Compound, Symmetry, System, Theory, Remark, Result
4H-SiC, P63mc, "Al on Si's site next to Ge on Si's site, 4H polytype, charge 0, spin 1/2, on the hexagonal site of Si and the hexagonal site of Si, about C1 symmetry, nucleus: Al with 4 C at 1.96 to 2.01 Å, part of the defect, 2.01 Å from the atom with the most spin", PBEsol on HSE06 geometries, probably depends on the cell's size, ²⁷Al quadrupolar coupling constant 4.82 MHz; N↑ − N↓ in the atom's Voronoi cell 0.017 electrons
V_O near the a-SiO2/β-Ga2O3(-201) interface, -, "site with 3 Ga nearest neighbours, 1.7 Å into β-Ga2O3 from interface 1", HISS, one site in one model; a nearby site is lower; a lower state of another sort isn't counted; not converged with the cell's size; the same calculation in HSE06 missed its lab check, effective correlation energy U_eff at charge state +1 -0.05 eV
rutile (TiO2), -, "Ni at the Ti position (Ni_Ti), charge -1, spin 1/2, about C2h symmetry, nucleus: Ti with 6 O at 1.86 to 2.01 Å, 3.53 Å from the atom with the most spin, mean of 4 alike", PBEsol on HSE06 geometries, -, N↑ − N↓ in the atom's Voronoi cell 0.021 electrons
a single P adatom on bare β-Mo2N(001), -, -, rev-vdW-DF2, -, "nearest N neighbor distance in the transition-state geometry of the most favorable hop 2.15 Å; adatom height at the transition state of the easiest hop, relative to the clean surface's outermost atom 1.53 Å; Bader charge at the transition state for the most favourable hop -0.27 e; unsigned Hirshfeld spin moment of the adatom in the transition state for the easiest hop 0.00 μB"
extra Cl atom at an interstitial site near the SiO2/Si3N4 interface, -, "d = 2.5 Å from interface 2 into a-SiO2, bonding: 1 N (q = +1), 1 Si (q = -1)", hybrid DFT (HSE06), one site in one model, "integrated spin density in charge state -1 0.00 μB; nearest-neighbor distance of the Cl atom, to Si, charge state -1 2.373 Å; IAO atomic charge of Cl for the defect in charge state -1 -0.52 e"
a-InGaZnO (In:Ga:Zn = 1:1:2), -, "O atom (bonded to 1 In, 1 Ga and 2 Zn; 3.03 Å from the defect) at interstitial H (charge -1; as H on metal; nearest metals Ga at 1.7 Å, Zn at 1.8 Å, Zn at 2.3 Å, Ga at 2.4 Å and Ga at 3.5 Å)", DFT (r2SCAN), "not checked against measurements; a learned potential made the glass; usually not the lowest form at this charge; without the cell's charged background, about 0.2 eV higher per unit of positive charge; with the core hole its sign may differ", "O 1s binding energy shift in the initial-state approximation, relative to the O mean in the pristine film 0.00 eV; initial-state oxygen 1s core-electron binding energy minus that of the same atom without the defect -0.18 eV"
"hydroxyl-terminated MgO(111) (bridging OH, 13.1 nm⁻²)", -, "band of the O-H stretch of hydrogen-bonded OH bonded to three Mg (3 modes per cell) at the reacting site after the step O-H* + HfCl4 → O-HfCl3* + HCl, cell area 0.9 nm²", r2SCAN+rVV10, the product may have lower forms, bond length averaged over the stretching bonds 0.964 Å; bond-projected interatomic force constant in Cartesian coordinates 47.6 eV/Å²; H-bond contact distance between H and Cl 2.26 Å
aqueous protolysis reaction [In(C3H4N2)2(H2O)4]³⁺ ⇄ [In(C3H4N2)2(OH)(H2O)3]²⁺ + H⁺, -, "ligand, in any protonation state: pyrazole", ωB97M-V/SMD//B3LYP-D4 with 12 explicit outer waters, this method missed its lab check; the method's mean absolute error on like measurements is 1.6 log units, acid dissociation exponent at 25 °C 1.9; ΔG°_rxn(25 °C) 10.9 kJ mol⁻¹
vapor-phase SiCl2 insertion into a bond of Nb(CH3)3Cl2 producing Nb(SiCl3)(CH3)3Cl, -, -, ωB97M-V//ωB97X-D3(BJ), this method missed its lab check on transition metals' reaction enthalpies, ΔHr(T = 298 K) -93.6 kJ mol⁻¹; free enthalpy of reaction ΔrG at 100 °C and 1 bar -25.4 kJ mol⁻¹; free enthalpy of reaction ΔrG at 200 °C and 1 bar -7.5 kJ mol⁻¹; free enthalpy of reaction ΔrG at 300 °C and 1 bar 10.2 kJ mol⁻¹; free enthalpy of reaction ΔrG at 400 °C and 1 bar 27.5 kJ mol⁻¹
orthorhombic GeSe, -, Te at the Se position (Te_Se), hybrid DFT (HSE06), -, only stable charge state q 0.00 e
"GaN(10-10) with NH2 and H coadsorbed on all surface Ga and N sites, respectively (one per site)", -, "reaction NH2* + HCOOH → O2CH* + NH3 (surface group's replacement), 0.99 nm² supercell", r2SCAN+rVV10, -, "highest occupied level of the slab relative to the vacuum level before the reaction -5.08 eV; lowest unoccupied orbital energy of the unreacted slab on the vacuum scale -2.52 eV; E_HOMO − E_vac of the slab after the reaction step with any gaseous product removed -5.48 eV; slab ε_LUMO referenced to the vacuum level (after the step, any evolved gas removed) -2.90 eV"
decomposition of Ni(CH2CHCH2)2* to Ni(CH2CHCH2)(CH2CHCH)* + H* over Ni/Si-terminated NiSi(111) in the presence of coadsorbed CH3 (5.2 nm⁻²), -, surface cell area 1.16 nm², RPBE//rev-vdW-DF2, "the surface itself rearranges; the layer rearranges into a higher form than its reference, and a lower one may exist", ETS relative to the gas-phase reactant 3.47 eV